Mo3Cu (Pm-3n) by PET-OMat-S (machine-learned potential) => longitudinal wave speed c_L in a polycrystal 5.207 km s⁻¹, v_t (polycrystal) 2.266 km s⁻¹, θ_D from the mean sound velocity 310.0 K
C16H10HgN4O2 (P-1, triclinic) by HSE06+D3 => electron effective mass 1.09 m0
Pd2Au3In3 (P-62m) by MACE-MPA-0 (machine-learned potential) (remark: without LO-TO splitting) => ω_max(Γ) 158 cm⁻¹
HfPtSi (P-62m), on the lattice of TiPtSi by DFT (r2SCAN) => polycrystalline shear modulus in the Voigt-Reuss-Hill approximation 125.8 GPa, Young's modulus (Voigt–Reuss–Hill average) 329.2 GPa, C11 441.2 GPa, C12 212.6 GPa, C13 214.1 GPa, C33 417.4 GPa
Ba6Bi3N2 (I4/mmm), +2% uniaxial strain along [110], other dimensions held by HISS (remark: doubtful: it relaxed to a cell whose proportions differ from the given one's by over 8%) => calculated bandgap 0.0 eV
FeLi2Ni (P4mm, tetragonal) by optPBE-vdW => average volume per atom 13 Å³/atom
FeGa4Sc2Sn2 (I4/mmm, tetragonal), under biaxial strain of +1.5% in the (001) plane by hybrid DFT (HSE06) => calculated bandgap 0.0 eV
CdInNaS4Zn (P1, triclinic), ordered P1 structure with 80% unlike-atom pairs by DFT (PBEsol) (remark: doubtful: it relaxed to a cell whose proportions differ from the given one's by over 8%) => hole effective mass m_h* harmonically averaged over directions 0.712 m0, energy per atom referenced to the Cm atomic arrangement 7.004 meV per atom
CrMnO8Sb2 (Cmmm, orthorhombic) by DFT (r2SCAN) => average volume per atom 11 Å³/atom
O4TiV (P212121, orthorhombic) by hybrid DFT (HSE06) (remark: doubtful) => calculated bandgap 2.3 eV
strontium dichloride (SrCl2) (P63/mmc, hexagonal) by SCAN => enthalpy of formation -2.7 eV atom⁻¹; vs lab value: SrCl2 (cubic, Fm-3m): formation enthalpy = -828.9 kJ/mol (298 K)
CdMgO6Sn2 (R3, rhombohedral) by DFT (PBEsol) => calculated bandgap 1.7 eV
Al5Ru6Ta (Cmmm, orthorhombic) by hybrid DFT (HSE06) (remark: doubtful: it includes the strain energy of another functional's geometry) => enthalpy of formation -0.9 eV atom⁻¹
O6RaSb2 (P-31m, trigonal), under biaxial strain of +3% in the (0001) plane by SCAN0 => calculated bandgap 5.0 eV
AgCuHgGeSe4 (Ama2) by DFT (LDA) => density of states N(E) averaged over approximately E_F ± 0.4 eV 0.415 states/eV per atom
AsBiGa2Sn4 (Aem2, orthorhombic) by DFT (r2SCAN) => longitudinal wave speed c_L in a polycrystal 3.573 km s⁻¹, v_t (polycrystal) 1.969 km s⁻¹, θ_D from the mean sound velocity 206.9 K
Ir4MoNi2W5 (Cm, monoclinic), under biaxial strain of +2.4% in the (001) plane by DFT (r2SCAN) => a-axis length 27.35 Å, lattice constant b 2.820 Å, lattice parameter c 4.676 Å, mass per unit volume 17.83 g/cc, nearest-neighbor distance averaged over all atoms 2.688 Å, shortest Ni nearest-neighbour distance 2.641 Å
CaCu5-type lanthanum pentanickel by r2SCAN+SOC => magnetic moment 0.3 μ_B/atom
La4O8Pt (Cmmm, orthorhombic) by r2SCAN+D3(BJ)-ATM => average volume per atom 14 Å³/atom
Cl8Hg2K2Pd (C2/m, monoclinic), under biaxial strain of -1.5% in the (100) plane by sX-LDA => calculated bandgap 3.3 eV
Sc2ZrPd (P4/mmm), +1% biaxial strain in the (001) plane by HSE12s => mean carrier speed at the Fermi energy 3.620 10⁵ m/s
B2BaNa2O6Sr (Cm, monoclinic), under biaxial strain of +2% in the (100) plane by M06 => calculated bandgap 6.0 eV
In4S4Si (Cc, monoclinic), +2% uniaxial strain parallel to [010] by DFT (PBEsol) => average volume per atom 25 Å³/atom
B2Nb3 (P4/mbm, tetragonal), under biaxial strain of +2.4% in the (001) plane by DFT (r2SCAN) => strain component in the direction normal to (001) -1.240 %